DFT results

| formula | system | theory | remark | C 1s core-electron binding energy shift ΔCEBE relative to C with 3 H and N as bonded neighbours in Zr(NEtMe)4 vapour [eV] | initial-state part of the C 1s shift (relative to C bonded to 3 H and N in gaseous Zr(NEtMe)4) [eV] | final-state (screening) part of the C 1s shift (relative to C bonded to 3 H and N in gaseous Zr(NEtMe)4) [eV] |
|---|---|---|---|---|---|---|
| α-cristobalite SiO2(101) with 4.9 single silanols per nm² | C atom (in C12H34N4Zr; bonded to 3 H and N; C-N 1.46 Å; one of 3 alike) of reacted Zr(NEtMe)4 (turned into C12H34N4Zr (with H2 from the slab, on O)), coverage 0.61 per nm² | r2SCAN ΔSCF on r2SCAN+rVV10 geometries | not checked against measurements; other products may be lower | 0.35 | 0.99 | -0.64 |